According to r2SCAN, AgAs2O6 (C2/c, No. 15) has an average silver spin moment with its induced spin polarisation included of 1 μ_B. According to r2SCAN, NbO(PO4) (Cc, No. 9) has a hole mass along an axis tilted 5° from [10−1] of 2.2 m_e, a hole mass along an axis tilted 5° from [101] of 3.5 m_e and a m*_h,b of 5.7 m_e. According to r2SCAN+rVV10, C4H4Br4O4Pb3 (Pbcn, No. 60) has a nearest-neighbour H–C distance of 1.09 Å, a nearest-neighbour C–O distance of 1.26 Å, a nearest-neighbour Pb–O distance of 2.53 Å and a nearest-neighbour H–Br distance of 2.74 Å. At the r2SCAN level, Mo5CrSi2 (P-4m2) shows an interband imaginary permittivity ε″ at 3 eV of 24 and an interband imaginary permittivity ε″ at 5 eV of 12.